Simulation summary

* Ir3OsSb3Te2S3 in R3, neutral S vacancy, S-rich: r²SCAN+rVV10 formation energy 4.05 eV